{"formula": "isolated Cu adatom on a pseudomorphic Re monolayer on Ru(0001)", "xc": "r2SCAN+rVV10", "remark": "the added element's arrangement is assumed", "minimum adatom–Re distance at the TS of the lowest-barrier hop [angstrom]": 2.47, "adatom z coordinate at the saddle point of the easiest hop, with the clean surface's topmost atom at z = 0 [angstrom]": 2.04, "q_Bader at the saddle point of the easiest hop [e]": 0.05, "absolute value of the Hirshfeld-projected spin moment on the adatom, easiest-hop TS [μB]": 0.00}
{"formula": "underdense amorphous InGaZnO4 of density 5.53 g/cm³", "case": "Ga atom (bonded to 4 O; 2.93 Å from the defect) at interstitial H (charge +1; as a hydroxyl; nearest metals Ga at 2.3 Å, Zn at 2.6 Å, Zn at 2.7 Å, Ga at 2.9 Å and In at 3.1 Å)", "xc": "r2SCAN meta-GGA", "remark": "not checked against measurements; a learned potential made the glass; without the cell's charged background, about 0.2 eV higher per unit of positive charge; with the core hole its sign may differ", "Ga 1s BE shift (initial state only) vs. mean Ga BE of the defect-free film [eV]": 0.11, "initial-state Ga 1s core-level binding energy shift relative to the same atom in the defect-free structure [eV]": 0.04}
{"formula": "rhombohedral LaAlO3", "sg": "R-3c, no. 167", "case": "C-on-Al substitution", "xc": "r2SCAN with HSE06 band edges", "remark": "such peaks were too low in GaN; this method missed its lab check on levels", "peak emission energy Eem for hole capture at charge 0 (if radiative) [eV]": 2.11}
{"formula": "a-InGaZnO (In:Ga:Zn = 1:2:1)", "case": "O atom (bonded to 1 In, 1 Ga and 1 Zn; 3.34 Å from the defect) at an O vacancy (charge 0; the missing O was bonded to 3 In and 1 Ga; nearest metals In at 1.3 Å, Ga at 2.0 Å, In at 2.4 Å, In at 2.5 Å and Zn at 3.1 Å)", "xc": "HSE06 on r2SCAN geometries", "remark": "such values missed their lab check; a learned potential made the glass", "nuclear quadrupole coupling constant C_Q of ¹⁷O [MHz]": 5.61}
{"formula": "a free-standing (001) film of 6 cation layers cut from antipolar orthorhombic (Pbca) HfO2", "case": "indexed on a 10.0 × 5.2 × 5.0 Å cell, with 2 × (O replaced by 2 F) on each face per 52 Å² cell", "xc": "one-shot HSE06 on r2SCAN+rVV10 orbitals and geometries", "remark": "not checked against measurements", "surface energy per unit area (mean of both faces, relative to the crystal and free HF and H2O at 0 K) [J m-2]": 0.2, "E − E_ref (ref.: bulk monoclinic P21/c with isolated HF and H2O at 0 K) [meV per cation]": 105.4, "relative energy of the parent bulk polymorph, referenced to bulk monoclinic P21/c [meV per cation]": 56.9, "energy of the exchange reaction between the bare film and HF, evolving H2O, per O replaced by 2 F (negative if exothermic) [eV]": -2.557, "ionization potential change ΔI compared with the bare slab (bulk valence band top to vacuum level, both faces averaged) [eV]": 1.27}
{"formula": "zircon-type HfSiO4", "case": "interstitial H atom next to a N-on-O substitution, charge 0, C1 symmetry, local vibrational mode: the highest of 3, mainly a stretch of N-H", "xc": "r2SCAN meta-GGA", "H→D isotope shift of the defect's harmonic vibrational frequency [cm⁻¹]": -913.0, "ratio of harmonic wavenumbers before and after replacing the H atom in the defect with deuterium": 1.372, "harmonic ¹⁴N → ¹⁵N isotope shift for the defect N atom [cm⁻¹]": -6.7}
{"formula": "gaseous SbI3", "case": "name: antimony triiodide", "xc": "binary-encounter-Bethe (BEB) theory on Hartree-Fock orbitals with an ωB97M-V threshold", "remark": "not checked against measurements", "peak electron-impact TICS [Å²]": 19.9, "energy of the electron-impact ionisation cross-section maximum [eV]": 53}
{"formula": "Cu-terminated θ-CuAl2(001) with a flat, clean surface", "case": "1×1 surface unit cell", "xc": "LAK + Boltzmann transport", "remark": "the same calculation in r2SCAN missed its lab check on pure metals", "1 - p (0 for a specular surface)": 0.191, "thickness-normalized surface resistivity contribution, Δρ·t per surface, thick film [μΩ cm nm]": 3.85, "diffuse fraction (1 − p) for the unrelaxed atomic positions, 0 for mirror-like reflection": 0.185, "fully diffuse value of one surface's contribution to (ρ − ρ0)d in a thick film [μΩ cm nm]": 20.23}
{"formula": "the gas-phase dissociative ionization e⁻ + Fe(CO)2 → Fe(CO)⁺ + CO + 2 e⁻", "xc": "B2GP-PLYP-D3(BJ)//ωB97X-D3(BJ)", "remark": "not checked against measurements; spin-contaminated", "Eth (thermochemical, 0 K) [eV]": 8.51}
{"formula": "reaction Ni(acac)* → Ni* + acac* on Al/Ni-terminated NiAl(110) precovered with 6.4 O per nm²", "case": "0.94 nm² cell, acac: acetylacetonate", "xc": "RPBE//rev-vdW-DF2", "remark": "the surface itself rearranges; the saddle has no imaginary mode on a rigid slab; the search may have missed a lower arrangement of the layer", "transition-state energy relative to the adsorbed reactant [eV]": 1.24}
{"formula": "densified amorphous SiO2 network", "case": "one NH3 molecule, bottleneck of one cell, ring = 10 Si + 10 O, d(bottleneck center–nearest atom) = 1.52 Å in the unperturbed host, guest–host d_min = 1.79 Å for H···O", "xc": "r2SCAN+rVV10", "remark": "not checked against measurements; the glass is a bond-switching model; one of the path's saddles is unconfirmed, so the barrier may be too low; a lower path may be missing", "percolation barrier for permeation through the glass, measured from the free gas [eV]": 0.93, "Ea for diffusion (highest transition state on the easiest route through the glass vs. the most stable site) [eV]": 1.73, "zero-point energy (ZPE) correction to the energy barrier for permeation [eV]": 0.18}
{"formula": "isolated Co⁰–Au⁰ atom pair", "case": "lowest electronic state found, classical scattering, repulsive part of the potential, vs. center-of-mass energy", "xc": "scalar-relativistic r2SCAN", "remark": "not checked against measurements", "elastic momentum-transfer cross section Qm at 100 eV [Å²]": 4.39, "elastic momentum-transfer cross section Qm at 300 eV [Å²]": 2.81, "elastic momentum-transfer cross section Qm at 1000 eV [Å²]": 1.61, "elastic momentum-transfer cross section Qm at 3000 eV [Å²]": 0.905}
{"formula": "Ba-doped polar orthorhombic HfO2 (Pca2₁) with Ba on 3.12% of cation sites and charge-compensating vacancies on 1.56% of O sites", "case": "in-plane lattice fixed to the polar phase's (111) plane at -1% biaxial strain, most stable orientation of this phase, one Hf31BaO63 special quasirandom structure", "xc": "DFT-LDA", "remark": "not checked against measurements", "shortest axis of the pseudocubic unit cell [angstrom]": 4.961, "bpc (apc ≤ bpc ≤ cpc) [angstrom]": 5.001, "pseudocubic long-axis length [angstrom]": 5.180}
{"formula": "amorphous oxide of Ga and Zn in the atomic ratio 2:1", "case": "O atom (bonded to 1 Ga and 2 Zn; 3.36 Å from the defect) at interstitial H (charge -1; as a hydroxyl; nearest metals Zn at 2.6 Å, Zn at 2.6 Å, Zn at 2.6 Å, Zn at 2.7 Å and Zn at 2.7 Å)", "xc": "LAK on r2SCAN geometries", "remark": "such values missed their lab check; a learned potential made the glass; metals trap two of the electrons, and in HSE06 such forms are almost never as stable as charge +1; includes a lasting rearrangement of the glass", "nuclear quadrupole coupling constant C_Q of ¹⁷O [MHz]": 4.50}
{"formula": "reaction AlH(N(CH3)2)2* → Al(N(CH3)2)2* + H* on Al-terminated Al3Ta(110)", "xc": "harmonic transition-state theory on optB88-vdW//rev-vdW-DF2", "remark": "the same calculation in rev-vdW-DF2 missed its lab check on barriers; no saddle was found on the path", "log10(kf/s⁻¹) at 200 °C": 5.7, "log10(kf/s⁻¹) at 300 °C": 7.2, "log10(kf/s⁻¹) at 400 °C": 8.3, "log10 of the reactive uptake coefficient per gas-surface collision at T = 300 °C": 0.0}
{"formula": "Cl-loss channel forming ZnH⁻ in DEA to gaseous ZnHCl", "xc": "B2GP-PLYP-D3(BJ)//ωB97X-D3(BJ)", "remark": "not checked against measurements", "Eth (thermochemical, 0 K) [eV]": 3.85}
{"formula": "nitrogen incorporated in place of oxygen in an amorphous oxide of In, Ga and Zn in the atomic ratio 1:4:1", "case": "O site originally coordinated by two Ga (1.87, 2.10 Å) and one In (2.18 Å), Fermi level at the CBM, referenced to ½N2 and ½O2", "xc": "HSE06 hybrid DFT", "remark": "a learned potential made the glass; not checked against measurements, and a related check on crystals missed; one site in one model", "formation energy of the defect in the +1 charge state [eV]": 5.83, "formation energy of the defect in the -1 charge state [eV]": 3.94}
{"formula": "amorphous In-Ga-Zn oxide (In:Ga:Zn = 4:2:3)", "case": "O atom (bonded to 1 In and 3 Zn at 1.99 to 2.04 Å), defect-free, quenched sample 4", "xc": "HSE06 on r2SCAN geometries", "remark": "such values missed their lab check; a learned potential made the glass", "nuclear quadrupole coupling constant C_Q of ¹⁷O [MHz]": -3.99}
{"formula": "a-InGaZnO (In:Ga:Zn = 3:1:2)", "case": "O atom (bonded to 3 In and 1 Zn at 1.96 to 2.27 Å), no defects, quench #1", "xc": "r2SCAN meta-GGA", "remark": "such values missed their lab check; a learned potential made the glass", "nuclear quadrupole coupling constant C_Q of ¹⁷O [MHz]": -1.21, "ηQ": 0.12}
{"formula": "bare Mo(110) slab", "case": "reaction Mo(PhEt)2 → Mo(PhEt)* + PhEt* (Mo(PhEt)2 = bis(ethylbenzene)molybdenum) at a full inhibitor layer of butanethiol (bound by BuSH → C4H9S* + ½ H2; 5.9 per nm²), surface cell area 1.54 nm², p = 10 Pa", "xc": "transition-state theory on r2SCAN+rVV10", "remark": "not checked against measurements; a structure isn't fully relaxed; a surface atom is drawn up, over an unknown barrier; from a constrained structure, not a true saddle; the final products' energy is unknown; the top may be a constrained point on the way into the layer; with estimated vibrations", "log10 of the site-normalised net rate (s⁻¹) at 150 °C, parallel reactions not considered": -109.0, "log10 of the site-normalised net rate (s⁻¹) at 250 °C, parallel reactions not considered": -88.6, "log10 of the site-normalised net rate (s⁻¹) at 350 °C, parallel reactions not considered": -74.7}
{"formula": "single Mo adatom on Ta(110) with Co in a quarter of its top layer", "xc": "transition-state theory on RPBE with PBEsol's prefactor", "remark": "not checked against measurements; the adatom is metastable, as it's lower once it enters or rearranges the surface; the slab's magnetism may be an artefact; the added element's arrangement is assumed; the prefactor is assumed, and may be tenfold off", "exchange frequency per pathway with a surface atom at 25 °C [s⁻¹]": 7.3e+07, "exchange frequency per pathway with a surface atom at 100 °C [s⁻¹]": 6.7e+08, "exchange frequency per pathway with a surface atom at 250 °C [s⁻¹]": 8.3e+09, "exchange frequency per pathway with a surface atom at 400 °C [s⁻¹]": 3.4e+10}
{"formula": "Al0.83Sc0.17N (wurtzite), Y content 4.17% of cation sites", "case": "unstressed, one Al38Sc8Y2N48 SQS, +P to −P along the lowest unconstrained path located, 48 f.u. switched", "xc": "DFT-LDA", "remark": "not checked against measurements", "energy barrier for polarization reversal [meV per formula unit]": 74.4}
{"formula": "CH4* decomposition into CH3* and H* on rhodium (111) precovered with 6.0 CH3 nm⁻²", "case": "1.01 nm² of surface per periodic cell", "xc": "harmonic transition-state theory on r2SCAN+rVV10//rev-vdW-DF2", "remark": "the same calculation in rev-vdW-DF2 missed its lab check on clean surfaces' barriers; the search may have missed a lower arrangement of the layer; the slab's lower magnetic state isn't used", "log10(kf/s⁻¹) at 200 °C": 2.5, "log10(kf/s⁻¹) at 300 °C": 3.9, "log10(kf/s⁻¹) at 400 °C": 4.8, "log10 of the reverse rate constant in s⁻¹ at 300 °C, per site at unit coverages": 6.5, "log10(reaction probability per collision from the gas) at 300 °C, site blocking by the layer ignored": -6.8}
{"formula": "amorphous silicon oxycarbide with 9% C and no H (modelled as Si42C10O64)", "case": "reaction Si-O + H2 → Si-H + H-O of one molecule with one Si-O bond, at one 1.7 Å bond picked for a low transition state, with the attacked Si bonded to 3 O and 1 C, and the leaving O to 2 Si at an angle of 125° to the bond, at the transition state", "xc": "r2SCAN+rVV10", "remark": "the glass is a bond-switching model", "imaginary frequency (rest of the glass fixed) [cm⁻¹]": 1140, "d(Si–O) between the attacked and leaving atoms [angstrom]": 2.00, "separation between the Si under attack and the incoming molecule's attacking H [angstrom]": 1.73, "internuclear distance r between the attacking and transferred H atoms of the molecule [angstrom]": 0.98, "internuclear distance r from the migrating H to the leaving-group O [angstrom]": 1.24}